Simulation summary

* cubic LaB6 (space group Pm-3m), (111) surface plane, slab thickness = 9.5 Å: GGA-PBEsol surface energy 1.78 J/m²
* monoclinic TiSn2S4Se2 (space group Cm): SevenNet-0+D3(BJ) (machine-learned potential) bulk modulus 33 GPa
* Mg4ZnO5, (100) thin film, ≈13-Å-thick layer, film plane {211} in the underlying cubic frame: HSE06@PBE ionization potential 5.66 eV
* hexagonal Mg2PtSi (space group P63/mmc), (10-10) surface plane, slab thickness = 11.0 Å: PET-OMat-S (machine-learned potential) surface energy 1.35 J/m²
* rhombohedral Zr2PtNiSn2 (space group R3m), (11-20) surface plane, slab thickness = 4.4 Å: GGA-PBE electron affinity 3.88 eV
* monoclinic Bi3AsSe6 (space group Cm), 2D sheet, thickness of 2 layers: LDA calculated smallest direct gap 0.448 eV
* monoclinic Hf2GeSi3N8 (space group Pm): GGA-PBE mean electron mass 0.68 electron masses
* hexagonal MgSc7 (space group P-6m2), neutral Vac_Sc defect (site 3 of 3), 24-site supercell: r²SCAN mean outward shift of the defect site's first shell of neighbours 0.047 Å, largest shift of a host atom 0.161 Å
* monoclinic Zn2PBr (space group P2): GGA-PBE calculated band gap 0.45 eV
* monoclinic NaLiGa8 (space group C2/m), (010) surface plane, slab thickness = 6.3 Å: r2SCAN+D3(BJ)-ATM (remark: doubtful) density of states within about 0.2 eV of the Fermi level 0.361 states/eV per atom
* trigonal Ge3Si3C2 (space group P3m1), Al_Ge defect (next to 1 Ge and 3 Si), 1-in-12 replacement: GGA-PBE substitution energy 0.38 eV
* rhombohedral RhCo (space group R-3m), (11-20) surface plane, slab thickness = 7.9 Å: AM05 work function 4.05 eV